Calculated properties

| Formula | Space group | Case | Functional | Result |
|---|---|---|---|---|
| β-gallium monoselenide | - | 2D sheet, 2 layers | PBE+D3(BJ) | energy of cleavage 0.30 J m-2 |
| MnNiCl2Br2 | C2/m | - | LDA | net spin moment 1.17 μ_B/atom |